Calculated properties

r2SCAN+rVV10 predicts that the etch step (*Si)(*SiH)2SiF + HCl(g) → (*SiH)2SiClF + *SiH (HCl breaking the Si-Si back bond) on H/Si(110) at a coverage of one H on every top-layer Si atom (lateral cell size: 1.25 nm²) has a Si-Cl distance at the transition state (a bond that the reaction forms) of 2.69 Å, a Si-H distance at the transition state (a bond that the reaction forms) of 1.95 Å, a Cl-H distance at the transition state (a bond that the reaction breaks) of 1.50 Å, a Si-Si distance at the transition state (a bond that the reaction breaks) of 2.87 Å and a lower bound on the transition state's imaginary frequency of 510 cm-1.
r2SCAN+rVV10 predicts that the etch step (*O)2SiF2 + Cl2(g) → (*O)SiClF2 + *OCl (Cl2 breaking the Si-O back bond) on α-quartz SiO2(0001) surface with 9.7 geminal OH groups per nm² (lateral cell size: 1.44 nm²) has a Si-Cl distance at the transition state (a bond that the reaction forms) of 2.78 Å, a O-Cl distance at the transition state (a bond that the reaction forms) of 1.82 Å, a Cl-Cl distance at the transition state (a bond that the reaction breaks) of 2.35 Å and a Si-O distance at the transition state (a bond that the reaction breaks) of 2.93 Å.